Calculated properties

crystal & case & functional & remark & quadrupole coupling C_Q of ¹¹⁵In [MHz] & field-gradient asymmetry η \\
\hline
a-InGaZnO$_4$ cooled at a rate of 270 × 10¹² K/s & In atom (bonded to 5 O; 2.82 Å from the defect) at interstitial H (charge -1; as H on metal; nearest metals In at 1.8 Å, Zn at 2.1 Å, In at 2.8 Å, Ga at 3.1 Å and Zn at 3.3 Å) & r²SCAN & such values missed their lab check, which had only other elements; a learned potential made the glass; usually not the lowest form at this charge; includes a lasting rearrangement of the glass & -146 & 0.29 \\